crystal  system  method  remark  interstitial free-surface segregation energy relative to bulk Cu, solute left where the cleavage places it (negative when bound) [eV]
N dopant in an asymmetrical Σ9 [1-10] (111)/(-1-15) tilt grain boundary of FCC Cu  area per solute atom of 1.00 nm²  r2SCAN  not checked against measurements  -0.67